Simulation summary

With r2SCAN meta-GGA, we obtain for K on Ga's site in wurtzite GaN (P63mc) (charge -2) a distance from K to N (the 3 nearest N) of 2.40 Å, a stretching force constant between K and N (the 3 nearest N) of 6.0 eV/Å², a distance from K to N (the 4th nearest N) of 2.44 Å and a stretching force constant between K and N (the 4th nearest N) of 5.3 eV/Å².